First-principles data

compound	symmetry	case	method	result
(111)-oriented PtMnSb surface	F$\bar{4}$3m, #216	slab: large	RPBE	RPBE-calculated oxygen adsorption energy ΔE_O* 0.62 eV
Rb2PbS3	C2/m	-	r2SCAN meta-GGA	ΔH$_{f}$ -0.90 eV/atom